Relaxed structures from a DFT study of Sc on Si's site at the Si core of the 30° Shockley partial in SiC (F-43m)

They can include metastable forms and reference structures, such as a clean host or a free molecule. Learned potentials proposed many of the starting structures, and made any amorphous part.

The defect in the dipole's cell (C288ScSi287, charge -1), relaxed in r2SCAN:
576
Lattice="16.4965 -15.1155 0.7512 15.6266 15.1155 -0.6638 0 0 12.3218" pbc="T T T"
C 9.595 7.227 -0.272
Si 20.339 5.347 -0.168
C 20.327 7.223 -0.173
Si 11.394 7.849 -0.189
Si 22.091 7.858 -0.228
C 11.42 9.747 -0.168
C 16.855 2.194 -0.055
Si 13.259 2.81 -0.092
Si 18.619 2.831 -0.081
C 13.193 4.674 -0.142
C 18.576 4.708 -0.126
Si 14.967 5.326 -0.123
C 14.771 7.149 -0.135
Sc 16.759 7.849 -0.141
C 16.771 9.955 -0.092
Si 13.223 10.368 -0.107
Si 18.546 10.396 -0.119
C 18.59 12.283 -0.07
Si 11.663 0.293 0.041
Si 16.936 0.312 0.031
C 13.268 12.265 -0.037
Si 15.069 12.908 -0.017
C 9.971 -0.369 0.116
Si 9.986 -2.255 0.23
Si 20.634 -2.189 0.179
C 22.518 -5.334 0.318
C 24.322 -2.761 0.334
Si 8.251 -4.817 0.366
Si 24.315 -4.683 0.388
C 8.273 -2.996 0.361
C 6.466 -5.392 0.453
Si 4.714 -2.219 0.549
Si 26.152 -2.175 0.652
C 4.74 -0.324 0.66
Si 3.048 0.323 0.744
C 31.683 -0.309 0.843
Si 29.929 0.322 0.896
C 3.235 2.216 0.913
C 26.305 -0.285 0.954
Si 5.056 2.822 0.974
Si 26.524 2.895 1.136
C 5.094 4.715 1.058
C 26.547 4.766 1.168
Si 6.9 5.319 1.19
Si 8.702 7.871 1.243
C 7.368 -0.503 1.261
C 8.78 2.143 1.318
C 24.753 2.347 1.256
C 10.513 4.697 1.33
Si 22.995 5.388 1.286
C 22.991 7.255 1.295
Si 10.56 2.806 1.384
Si 21.272 2.845 1.401
C 15.903 4.708 1.425
C 21.239 4.726 1.364
Si 12.303 5.331 1.381
Si 17.694 5.33 1.44
C 12.261 7.223 1.385
Si 14.055 7.839 1.403
Si 19.448 7.837 1.403
C 14.103 9.743 1.434
C 19.433 9.731 1.4
Si 15.893 10.405 1.449
C 23.09 -0.312 1.49
Si 19.602 0.318 1.55
C 14.178 2.19 1.473
C 19.519 2.197 1.464
Si 15.952 2.828 1.473
C 15.921 12.298 1.53
Si 17.719 12.904 1.497
C 12.524 -0.327 1.62
C 17.846 -0.321 1.584
Si 8.999 0.267 1.571
Si 14.279 0.309 1.583
Si 24.729 0.528 1.591
C 17.758 7.153 1.571
C 14.401 -12.897 1.692
Si 16.185 -12.269 1.671
C 16.23 -10.378 1.731
Si 18.016 -9.753 1.743
Si 16.22 -4.718 1.739
C 16.173 -2.835 1.689
Si 12.609 -2.21 1.707
Si 17.943 -2.203 1.684
Si 12.691 -9.735 1.779
C 12.693 -7.855 1.797
C 18.03 -7.862 1.765
Si 14.465 -7.23 1.765
Si 19.818 -7.238 1.801
C 14.447 -5.346 1.753
C 19.81 -5.347 1.781
Si 10.888 -4.735 1.816
Si 21.598 -4.713 1.829
C 10.856 -2.853 1.781
C 21.558 -2.825 1.764
Si 7.359 -2.305 1.842
Si 23.336 -2.16 1.785
C 23.409 -7.886 1.92
Si 9.138 -7.248 1.896
C 9.127 -5.38 1.909
C 25.217 -5.332 1.965
Si 5.573 -4.766 2.009
C 5.593 -2.89 2.038
Si 27.027 -4.728 2.112
Si 5.798 0.277 2.116
C 27.066 -2.833 2.188
Si 28.886 -2.216 2.263
C 2.189 -0.315 2.28
Si 0.441 0.32 2.329
C 29.032 -0.318 2.415
Si 27.299 0.324 2.503
C 5.986 2.157 2.505
C 27.379 2.226 2.645
Si 25.663 5.386 2.731
Si 7.813 2.745 2.781
Si 23.892 2.947 2.824
C 7.807 4.663 2.768
C 23.881 4.799 2.814
Si 9.6 5.32 2.842
C 9.59 7.227 2.815
C 22.167 2.221 2.94
C 13.217 4.706 2.938
Si 20.349 5.346 2.918
C 14.985 7.224 2.946
C 20.363 7.228 2.924
Si 11.384 7.853 2.9
Si 22.111 7.866 2.859
C 11.415 9.752 2.916
Si 22.225 0.33 3.041
C 11.481 2.183 2.967
C 16.858 2.192 3.025
Si 13.266 2.821 2.99
Si 18.627 2.817 3.007
C 18.59 4.681 2.973
Si 15.005 5.339 2.955
Si 16.786 7.84 2.969
C 16.776 9.743 2.978
Si 13.217 10.37 2.973
Si 18.556 10.364 2.954
C 13.257 12.268 3.05
C 18.6 12.262 3.008
C 15.191 -0.323 3.129
C 20.489 -0.315 3.118
Si 11.584 0.303 3.134
Si 16.945 0.311 3.11
Si 15.053 12.914 3.072
C 17.058 -12.898 3.201
Si 18.854 -12.273 3.213
C 13.512 -2.84 3.246
C 18.855 -2.834 3.249
Si 15.272 -2.205 3.217
C 9.79 -0.343 3.217
Si 13.529 -12.262 3.252
C 13.568 -10.373 3.303
C 18.903 -10.381 3.284
Si 20.699 -9.762 3.339
Si 15.346 -9.747 3.28
C 15.355 -7.859 3.302
Si 11.805 -7.234 3.349
Si 17.135 -7.233 3.302
C 11.788 -5.357 3.341
C 17.12 -5.346 3.288
Si 13.553 -4.722 3.294
Si 18.902 -4.719 3.304
Si 9.944 -2.219 3.314
Si 20.631 -2.196 3.264
C 10.037 -7.866 3.409
C 20.718 -7.865 3.356
Si 22.513 -7.24 3.432
C 22.52 -5.331 3.398
C 24.331 -2.751 3.41
C 6.462 -5.373 3.534
Si 8.219 -4.736 3.453
Si 24.318 -4.679 3.467
C 8.182 -2.817 3.453
Si 4.766 -2.244 3.623
Si 26.181 -2.186 3.73
C 4.946 -0.347 3.715
Si 3.145 0.306 3.808
C 31.652 -0.307 3.936
C 26.421 -0.317 4.046
Si 29.905 0.324 3.989
Si 24.775 0.526 3.955
C 3.259 2.202 3.988
Si 5.071 2.811 4.048
C 5.1 4.71 4.132
Si 26.539 2.902 4.221
C 26.554 4.771 4.25
C 24.784 2.34 4.341
Si 6.902 5.318 4.267
Si 8.699 7.873 4.324
C 8.748 2.127 4.417
C 10.514 4.692 4.412
C 21.244 4.723 4.447
Si 22.999 5.39 4.374
C 12.296 7.223 4.446
C 23.001 7.256 4.38
C 19.52 2.19 4.549
Si 10.551 2.797 4.471
Si 21.272 2.842 4.485
C 15.906 4.709 4.506
Si 12.311 5.331 4.461
Si 17.685 5.336 4.497
C 17.66 7.221 4.511
Si 14.092 7.849 4.482
Si 19.437 7.843 4.461
C 14.104 9.742 4.512
C 19.43 9.727 4.483
Si 15.894 10.369 4.524
C 23.199 -0.276 4.596
Si 14.284 0.31 4.645
Si 19.593 0.312 4.642
C 14.183 2.194 4.551
Si 15.956 2.826 4.551
C 15.933 12.264 4.585
Si 17.721 12.895 4.568
C 12.532 -0.328 4.668
C 17.839 -0.322 4.668
C 14.392 -12.896 4.774
Si 16.179 -12.268 4.753
C 16.227 -10.377 4.812
Si 18.014 -9.75 4.823
C 18.03 -7.859 4.846
Si 14.467 -7.229 4.847
C 14.447 -5.346 4.836
Si 16.22 -4.718 4.821
C 10.858 -2.857 4.836
C 16.172 -2.835 4.772
C 21.575 -2.813 4.843
Si 12.61 -2.211 4.774
Si 17.94 -2.204 4.767
Si 8.927 0.262 4.823
Si 12.695 -9.732 4.861
C 12.695 -7.853 4.879
Si 19.818 -7.235 4.882
C 19.814 -5.342 4.862
Si 10.89 -4.737 4.883
Si 21.604 -4.706 4.909
Si 23.365 -2.143 4.873
C 23.407 -7.886 5
Si 9.145 -7.25 4.96
C 9.13 -5.383 4.955
C 25.215 -5.33 5.046
Si 5.572 -4.771 5.1
Si 7.335 -2.297 5.103
Si 27.023 -4.727 5.198
C 5.577 -2.901 5.15
C 27.058 -2.833 5.283
C 2.201 -0.32 5.322
Si 28.876 -2.209 5.351
Si 0.449 0.32 5.385
Si 5.719 0.29 5.367
C 29.005 -0.312 5.519
Si 27.25 0.337 5.604
C 5.954 2.179 5.604
C 7.34 -0.489 5.682
C 27.378 2.231 5.732
C 7.804 4.673 5.849
Si 25.661 5.388 5.811
Si 7.795 2.76 5.872
Si 23.899 2.904 5.893
C 23.888 4.775 5.889
Si 9.603 5.323 5.923
C 9.602 7.23 5.889
Si 22.1 7.857 5.932
C 11.499 2.186 6.045
C 22.167 2.219 6.015
C 13.222 4.71 6.019
C 18.58 4.705 6.035
Si 15.007 5.339 6.039
Si 20.347 5.342 5.993
C 14.984 7.225 6.028
C 20.333 7.221 5.986
Si 16.77 7.848 6.03
Si 11.403 7.853 5.973
C 11.421 9.749 5.993
Si 18.548 10.358 6.039
Si 22.261 0.339 6.103
C 16.856 2.194 6.106
Si 13.274 2.827 6.07
Si 18.623 2.824 6.08
C 16.769 9.739 6.058
Si 13.221 10.37 6.054
C 18.569 12.248 6.09
C 13.267 12.264 6.124
Si 15.068 12.899 6.143
C 15.175 -0.32 6.211
C 20.508 -0.314 6.181
Si 11.667 0.301 6.202
Si 16.938 0.311 6.192
C 17.062 -12.899 6.276
Si 13.527 -12.263 6.337
Si 18.859 -12.274 6.287
C 13.502 -2.835 6.327
C 18.858 -2.833 6.328
Si 15.266 -2.204 6.298
Si 20.635 -2.193 6.34
C 9.974 -0.362 6.277
C 13.568 -10.374 6.385
C 18.904 -10.382 6.359
Si 20.7 -9.766 6.415
Si 15.346 -9.747 6.362
C 15.356 -7.859 6.383
C 20.716 -7.868 6.435
Si 11.804 -7.23 6.43
Si 17.136 -7.233 6.383
C 11.78 -5.35 6.423
C 17.122 -5.346 6.368
Si 13.548 -4.719 6.375
Si 18.903 -4.718 6.385
Si 9.988 -2.252 6.39
C 10.035 -7.853 6.49
Si 22.51 -7.242 6.511
C 22.517 -5.334 6.479
Si 8.254 -4.816 6.527
Si 24.313 -4.682 6.549
C 8.274 -2.995 6.521
C 24.32 -2.761 6.495
C 6.466 -5.393 6.613
Si 4.705 -2.236 6.709
Si 26.149 -2.173 6.813
C 4.735 -0.337 6.82
Si 3.047 0.319 6.905
C 31.683 -0.317 7.005
C 26.303 -0.284 7.115
Si 29.929 0.319 7.057
C 3.235 2.213 7.074
Si 5.056 2.821 7.135
C 5.094 4.715 7.219
Si 26.524 2.895 7.298
C 26.548 4.766 7.33
C 7.368 -0.502 7.421
C 24.754 2.347 7.418
Si 6.9 5.319 7.35
Si 23.001 5.386 7.445
C 23.001 7.254 7.449
Si 8.7 7.872 7.4
C 8.783 2.145 7.478
Si 10.564 2.81 7.545
C 10.522 4.702 7.489
C 21.246 4.72 7.521
Si 12.314 5.336 7.543
C 12.299 7.226 7.525
C 17.662 7.22 7.538
Si 19.439 7.844 7.535
C 14.181 2.194 7.634
C 19.524 2.187 7.619
Si 15.954 2.826 7.635
Si 21.276 2.84 7.559
C 15.906 4.709 7.587
Si 17.685 5.335 7.573
Si 14.094 7.85 7.569
C 14.104 9.743 7.593
C 19.432 9.729 7.56
Si 15.894 10.368 7.613
C 17.847 -0.322 7.744
C 23.09 -0.312 7.652
Si 8.999 0.269 7.732
Si 14.28 0.311 7.744
Si 19.605 0.311 7.708
C 15.932 12.264 7.67
Si 17.719 12.894 7.659
Si 16.185 -12.268 7.832
C 16.173 -2.835 7.849
Si 17.943 -2.204 7.845
C 12.525 -0.325 7.78
Si 24.728 0.528 7.754
C 14.402 -12.899 7.853
C 16.23 -10.378 7.892
Si 18.016 -9.753 7.904
Si 12.692 -9.735 7.94
C 18.03 -7.862 7.926
Si 14.466 -7.23 7.927
C 14.447 -5.346 7.914
C 19.81 -5.347 7.943
Si 16.22 -4.718 7.9
C 10.856 -2.852 7.942
C 21.558 -2.825 7.925
Si 12.61 -2.209 7.867
Si 23.335 -2.16 7.947
C 12.694 -7.855 7.959
Si 19.817 -7.238 7.962
Si 10.889 -4.734 7.977
Si 21.598 -4.713 7.991
Si 7.358 -2.304 8.002
C 23.408 -7.885 8.078
Si 9.145 -7.248 8.054
C 9.129 -5.379 8.069
C 25.217 -5.33 8.124
Si 5.576 -4.767 8.17
C 5.59 -2.892 8.198
Si 27.025 -4.726 8.272
C 27.064 -2.832 8.347
Si 5.795 0.274 8.276
Si 28.883 -2.215 8.423
C 2.188 -0.322 8.438
Si 0.442 0.322 8.485
C 29.029 -0.318 8.575
Si 27.297 0.325 8.664
C 5.986 2.155 8.665
C 27.379 2.226 8.807
Si 7.813 2.744 8.941
C 7.807 4.663 8.927
Si 25.663 5.386 8.892
Si 23.892 2.948 8.986
C 23.881 4.799 8.976
Si 9.601 5.32 9.001
C 9.592 7.228 8.962
C 20.364 7.226 9.046
Si 11.386 7.853 9.045
Si 22.112 7.865 9.002
C 11.481 2.183 9.128
C 22.167 2.221 9.102
C 13.217 4.706 9.1
C 18.591 4.677 9.094
Si 15.005 5.339 9.123
Si 20.35 5.344 9.066
C 14.986 7.224 9.11
Si 16.789 7.836 9.091
C 16.777 9.74 9.141
C 11.416 9.752 9.072
Si 13.218 10.371 9.138
Si 18.557 10.362 9.123
Si 22.225 0.331 9.203
C 16.858 2.191 9.185
Si 13.266 2.821 9.153
Si 18.627 2.814 9.15
C 13.257 12.268 9.205
C 18.6 12.261 9.169
Si 15.053 12.916 9.217
C 15.192 -0.324 9.289
C 20.489 -0.315 9.28
Si 11.584 0.303 9.295
Si 16.945 0.311 9.271
C 17.06 -12.897 9.361
Si 13.529 -12.263 9.413
Si 18.855 -12.272 9.373
C 18.903 -10.38 9.444
Si 15.346 -9.746 9.442
C 17.12 -5.346 9.449
C 13.512 -2.841 9.406
C 18.855 -2.833 9.411
Si 15.272 -2.206 9.377
Si 20.63 -2.196 9.426
C 9.79 -0.343 9.378
C 13.568 -10.373 9.464
Si 20.699 -9.761 9.5
C 15.355 -7.859 9.463
C 20.718 -7.864 9.516
Si 11.805 -7.234 9.511
Si 17.135 -7.233 9.463
C 11.788 -5.357 9.502
Si 13.553 -4.722 9.455
Si 18.901 -4.719 9.466
Si 9.944 -2.219 9.475
C 10.038 -7.865 9.57
Si 22.513 -7.239 9.592
C 22.52 -5.33 9.559
Si 8.219 -4.736 9.613
Si 24.318 -4.678 9.628
C 8.182 -2.817 9.613
C 24.331 -2.751 9.572
C 6.461 -5.374 9.694
Si 4.766 -2.244 9.786
Si 26.181 -2.186 9.892
C 4.946 -0.347 9.876
Si 3.146 0.307 9.967
C 31.651 -0.305 10.084
Si 29.905 0.325 10.146
Si 24.775 0.527 10.118
C 3.259 2.203 10.147
C 26.421 -0.317 10.207
Si 5.071 2.812 10.207
C 5.1 4.711 10.291
Si 26.538 2.902 10.383
C 26.553 4.771 10.411
Si 6.902 5.318 10.427
C 24.783 2.341 10.503
Si 22.993 5.391 10.534
C 17.767 7.144 10.471
C 22.99 7.257 10.535
Si 8.702 7.872 10.481
C 8.745 2.124 10.577
Si 10.547 2.792 10.633
Si 21.268 2.846 10.645
C 10.506 4.688 10.571
C 21.238 4.727 10.605
Si 12.3 5.326 10.623
Si 17.699 5.324 10.627
C 12.26 7.22 10.585
Si 14.055 7.836 10.648
Si 19.451 7.833 10.592
C 19.43 9.727 10.646
C 14.181 2.189 10.711
C 19.515 2.198 10.705
Si 15.954 2.828 10.713
C 15.905 4.708 10.668
C 14.104 9.741 10.672
Si 15.893 10.405 10.692
C 15.924 12.299 10.726
Si 17.722 12.905 10.73
C 12.532 -0.33 10.828
C 17.838 -0.321 10.829
C 23.199 -0.275 10.758
Si 14.284 0.308 10.805
Si 19.591 0.318 10.802
C 14.393 -12.895 10.935
Si 16.179 -12.267 10.913
C 16.172 -2.835 10.933
Si 12.609 -2.213 10.934
Si 17.94 -2.203 10.928
C 16.228 -10.376 10.972
Si 12.694 -9.732 11.022
Si 18.014 -9.749 10.984
C 12.694 -7.853 11.041
C 18.031 -7.859 11.007
Si 14.466 -7.229 11.009
Si 19.819 -7.234 11.043
C 14.447 -5.346 10.997
C 19.814 -5.342 11.023
Si 10.889 -4.738 11.044
Si 16.22 -4.718 10.982
C 10.857 -2.859 10.997
C 21.575 -2.811 11.005
Si 23.365 -2.142 11.035
Si 8.926 0.26 10.985
Si 9.138 -7.25 11.119
C 9.128 -5.383 11.115
Si 21.604 -4.705 11.071
C 23.41 -7.887 11.158
C 25.216 -5.331 11.206
Si 5.57 -4.771 11.263
C 5.58 -2.899 11.311
Si 7.336 -2.297 11.263
Si 27.025 -4.729 11.359
C 27.061 -2.834 11.442
Si 28.88 -2.209 11.512
C 2.201 -0.312 11.481
Si 0.448 0.321 11.541
Si 5.721 0.295 11.528
C 29.007 -0.312 11.679
C 7.339 -0.489 11.844
Si 27.252 0.337 11.765
C 5.954 2.182 11.763
C 27.379 2.231 11.893
Si 7.793 2.759 12.032
C 7.801 4.672 12.009
Si 25.657 5.388 11.972
Si 23.896 2.906 12.055
C 23.883 4.778 12.051
Si 9.599 5.321 12.083
C 11.487 2.171 12.206
C 22.163 2.223 12.177
C 20.505 -0.308 12.343
Si 22.259 0.343 12.265
C 17.061 -12.897 12.435
Si 18.858 -12.273 12.448
C 15.175 -0.322 12.372
Si 13.527 -12.263 12.498
C 13.568 -10.373 12.546
C 18.905 -10.381 12.519
Si 15.346 -9.747 12.523
C 15.356 -7.859 12.544
Si 17.136 -7.233 12.544
C 17.122 -5.346 12.529
Si 13.547 -4.719 12.536
Si 18.903 -4.717 12.545
C 13.501 -2.836 12.488
C 18.858 -2.832 12.489
Si 15.265 -2.204 12.458
Si 20.701 -9.766 12.576
C 20.719 -7.868 12.595
Si 11.8 -7.23 12.591
C 11.779 -5.35 12.583
C 10.028 -7.853 12.651
Si 22.513 -7.242 12.672
